Q: What does r2SCAN give for Cl at the (10-11)[1-210] symmetric tilt grain boundary in hcp Ru (substituting for Ru 1.4 Å from the boundary plane, one solute atom per 0.66 nm²) (remark: this method missed its lab check)?
A: The E_seg relative to a substitutional site in bulk Ru (negative if bound) is -0.28 eV.

Task: estimate the RPA+rSE@PBEsol//r2SCAN+rVV10 result for HfCl4 adsorbed on Si(111), with one Cl on each top Si atom (coverage 0.87 per nm², intact) (remark: not checked against measurements).
Answer: electronic adsorption energy ΔE_ads, exothermic negative -0.34 eV